Calculated properties

model SiOCH: methylated a-SiO₂, 2.8 Si-CH₃ nm⁻², 1.4 OH nm⁻², tricarbonyl(trimethylenemethane)ruthenium adsorbed on a full inhibitor layer of (dimethylamino)dimethyl(3,3,3-trifluoropropyl)silane (bound by SiMe2(C2H4CF3)(NMe2) + H* → SiC5H10F3* + C2H7N; 0.7 per nm²), slab cell with a surface area of 1.45 nm²; transition-state theory on r2SCAN+rVV10 (remark: not checked against measurements; one patch of a glass that a learned potential made; the slab may have a lower form; with estimated vibrations); Arrhenius activation energy of molecular desorption (250 °C) 0.49 eV; log10 of the prefactor of molecular desorption in s⁻¹ (250 °C) 17.6; log10 of the rate constant of molecular desorption in s⁻¹ (150 °C) 11.7; log10 of the rate constant of molecular desorption in s⁻¹ (250 °C) 12.9
amorphous Si3N4 with 4.3 NH2 and 4.3 NH per nm², trichloro(cyclopentadienyl)hafnium adsorbed on a full inhibitor layer of acetylacetone (enol) (bound by Hacac + NH2* → C5H7O2* + NH3; 3.4 per nm²), less one molecule per cell,, 1.16 nm² cell; transition-state theory on rev-vdW-DF2//r2SCAN+rVV10 (remark: not checked against measurements; one patch of a glass that a learned potential made; the slab has a lower form; with estimated vibrations); Arrhenius activation energy of molecular desorption (250 °C) 0.89 eV; log10 of the rate constant of molecular desorption in s⁻¹ (150 °C) 10.0; log10 of the rate constant of molecular desorption in s⁻¹ (250 °C) 12.1